DFT results

Task: estimate the vdW-DF-cx result for Rb3NbSe3Te (R3m).
Answer: calculated maximum bandgap in the neighbourhood of the Fermi energy 1.785 eV and calculated ε(lowest unoccupied) − ε(highest occupied) 1.785 eV